Calculated properties

Q: What does HSE06 give for a neutral Au-on-Sb antisite (Au_Sb) in Rb4Au2SbBi (space group Amm2) (32-site supercell)?
A: The theoretical HOMO-LUMO gap is 0.000 eV.

Q: What does HSE06 give for Au on the Hg site (Au_Hg) (site 4 of 4) in Hg4Zn2Se3Te3 (space group Pm) (sublattice concentration 1/8)?
A: The theoretical HOMO-LUMO gap is 0.000 eV.

Q: What does HSE06 give for Pd on the Nb site (Pd_Nb) in lithium niobite (LiNbO2) (sublattice concentration 1/8) (remark: doubtful: the k-points may have missed a band edge, or a crossing of bands)?
A: The theoretical HOMO-LUMO gap is 0.173 eV.

Q: What does LDA give for a neutral vacancy on the Br sublattice (V_Br) (3-fold site) in KAuBr6 (space group P-1) (32-site supercell)?
A: The theoretical HOMO-LUMO gap is 0.313 eV.

Q: What does HSE06 give for neutral interstitial H (H_i) in InGa2P3 (space group P3m1) (36-site supercell)?
A: The theoretical HOMO-LUMO gap is 0.000 eV.

Task: estimate the PBEsol result for a neutral vacancy on the N sublattice (V_N) (site 5 of 6) in Sc5Al3N8 (space group P4mm) (32-site supercell) (remark: doubtful: the moment doesn't fit the electron count, so bands are partly filled on this k-mesh).
Answer: theoretical HOMO-LUMO gap 0.000 eV

Q: What does HSE06 give for a neutral vacancy on the P sublattice (V_P) (site 2 of 6) in Ga4P3As (space group Pm) (32-site supercell)?
A: The theoretical HOMO-LUMO gap is 0.000 eV.

Q: What does HSE06 give for Se on the As site (Se_As) in SC16 GaAs (sublattice concentration 1/16)?
A: The theoretical HOMO-LUMO gap is 0.000 eV.

Task: estimate the SOGGA result for Y3Sc2Al2N7 (space group R-3m).
Answer: theoretical HOMO-LUMO gap 0.000 eV

Q: What does HSE06 give for Rh on the Ge site (Rh_Ge) in chalcopyrite MgGeP2 (sublattice concentration 1/8)?
A: The theoretical HOMO-LUMO gap is 0.000 eV, the total spin magnetic moment of the cell is 1 μB and the maximum spin magnetic moment on a single atom is 0.371 μB.

Q: What does LDA give for Cl substituting for Se (next to 1 Pb and 5 Sn) in PbSnSe2 (space group P4/nmm) (25% Cl)?
A: The theoretical HOMO-LUMO gap is 0.000 eV.

Q: What does TM give for a neutral vacancy on the Fe sublattice (V_Fe) in beta-LiFePO4 (28-site supercell) (remark: doubtful: the moment doesn't fit the electron count, so bands are partly filled on this k-mesh)?
A: The theoretical HOMO-LUMO gap is 0.000 eV.

Q: What does HSE06 give for a neutral Gd vacancy in CsGdTe4 (space group P4/nbm) (24-atom cell)?
A: The theoretical HOMO-LUMO gap is 0.000 eV.

Q: What does RS-DDH give for a neutral vacancy on the O sublattice (V_O) (site 4 of 5) in YAgW2O8 (space group C2/m) (24-site supercell)?
A: The theoretical HOMO-LUMO gap is 2.241 eV, the total spin magnetic moment of the cell is 2 μB and the maximum spin magnetic moment on a single atom is 0.627 μB.

Task: estimate the LDA result for a neutral Sb interstitial (Sb_i) in In2PSb (space group Pm) (24-site supercell).
Answer: theoretical HOMO-LUMO gap 0.000 eV

Q: What does LC-ωPBE give for a substitutional Cl impurity (Cl_C) (site 2 of 2) in graphite (C) (space group P63/mmc) (2.78% Cl doping)?
A: The theoretical HOMO-LUMO gap is 0.000 eV.

Task: estimate the r2SCAN+D3(BJ) result for S on the Se site (S_Se) (next to 1 Hf and 2 Sn) in Hf2ZrSn2Se10 (space group P-1) (sublattice concentration 1/20).
Answer: theoretical HOMO-LUMO gap 0.180 eV

Task: estimate the r2SCANh result for I substituting for S (site 4 of 4) in 8H-ZnS (space group P63mc) (3.12% I).
Answer: theoretical HOMO-LUMO gap 0.000 eV

Task: estimate the PBEsol+D3(BJ) result for As substituting for Sn (2-fold site) in CaSn2O4 (space group Imma) (25% As).
Answer: theoretical HOMO-LUMO gap 0.361 eV

Task: estimate the B3LYP result for a neutral vacancy on the Rb sublattice (V_Rb) (4-fold site) in Rb4SeTe (space group R-3m) (24-site supercell).
Answer: theoretical HOMO-LUMO gap 0.000 eV, total spin magnetic moment of the cell 1 μB and maximum spin magnetic moment on a single atom 0.199 μB

Q: What does HSE06 give for Ir substituting for Sb (3-fold site) in Sb4Te3 (space group R-3m) (1 in 16)?
A: The theoretical HOMO-LUMO gap is 0.040 eV.

Q: What does HSE06 give for P on the Te site (P_Te) in Rh2BiTe3 (space group P-3) (sublattice concentration 1/18)?
A: The theoretical HOMO-LUMO gap is 0.000 eV.

Q: What does LDA give for H2FePO5 (space group C2/c) (remark: not the ground state)?
A: The theoretical HOMO-LUMO gap is 0.185 eV.

Q: What does HSE06+D3(BJ) give for a neutral Sn-on-S antisite (Sn_S) (site 1 of 5) in Mo3SnS5Se3 (space group P3m1) (36-site supercell) (remark: doubtful: the moment doesn't fit the electron count, so bands are partly filled on this k-mesh)?
A: The theoretical HOMO-LUMO gap is 0.000 eV, the total spin magnetic moment of the cell is 1 μB and the maximum spin magnetic moment on a single atom is 0.184 μB.